Calculated properties

## niobium(III) nitride (P6̄m2), dissolved Fe, rich limits set by the pure elements or spontaneous vacancies, ignoring other compounds
r2SCAN results
remark: this method missed its lab check
activation energy for Nb-vacancy-mediated diffusion at equilibrium under Nb-rich conditions, referenced to the most stable site: 5.98 eV
equilibrium activation energy for diffusion by the N vacancy mechanism, relative to its most stable site (Nb-rich limit): 7.01 eV
equilibrium activation energy for diffusion by the Nb vacancy mechanism, relative to its most stable site (N-rich limit): 3.32 eV
activation energy for N-vacancy-mediated diffusion at equilibrium under N-rich conditions, referenced to the most stable site: 14.98 eV